Simulation summary

crystal, space group, method, formation energy [eV per atom]
SrBe2N2, P4/mbm, r2SCAN, -1.20